DFT results

| crystal | symmetry | method | formation energy [eV/atom] |
|---|---|---|---|
| NiMoF<sub>6</sub> | R-3, No. 148 | r2SCAN+rVV10 | -2.55 |